hexagonal MnRhGe [P6₃/mmc]
functional: r²SCAN
magnetization M: 1.33 μB/atom

tetragonal Bi₃O₂S₂Cl [I4mm]
functional: r2SCAN+rVV10
modulus of rigidity (G): 29 GPa
Young's modulus: 76 GPa

CaRu2O5 [Cmcm]
functional: r²SCAN
density: 5.73 g/cm³
energy relative to the most stable decomposition products: 102 meV atom⁻¹
cohesive energy of the solid: 5.25 eV/atom

orthorhombic ScSi₃ [Cmcm]
functional: r²SCAN
volume per atom: 19.0 Å³/atom

hexagonal Nb₂Fe₃Si [P6₃/mmc], double counting: fixed, bands: pbesol, kelvin: 600
functional: PBEsol+DMFT at 600 K with a fixed double counting
magnetic-ion share of the DMFT DOS at the gap edge where that share is smaller (0 if gapless or if a wide band sets the gap): 0.00 %

tetragonal KMnSb [P4/nmm]
functional: UppASD on a fit to orders in HSE06
remark: near the ordering temperature
frequency of the highest-energy spin-wave excitations at 300 K: 16.0 THz

triclinic MnInGaAlO₆ [P1]
functional: r²SCAN
formation energy per atom: -2.27 eV/atom

tetragonal AlAsO₄(100) surface [I-4]
functional: r2SCAN+rVV10
ionization energy: 8.80 eV

triclinic AuSbO₂ [P-1]
functional: r2SCAN+rVV10
density: 10.01 g/cm³
energy relative to the most stable decomposition products: 66 meV atom⁻¹
cohesive energy of the solid: 4.19 eV/atom
Fermi-level density of states: 0.08 per eV per atom

orthorhombic Pt₃Ge₂(211) surface [Pnma]
functional: r²SCAN
surface energy σ: 0.89 J/m²

orthorhombic YSbSe₄ [Pnma]
functional: r2SCAN+rVV10
formation energy per atom: -1.04 eV/atom

CuSnCl3 [R3c], (11-20) surface
functional: r²SCAN
ionization energy: 5.15 eV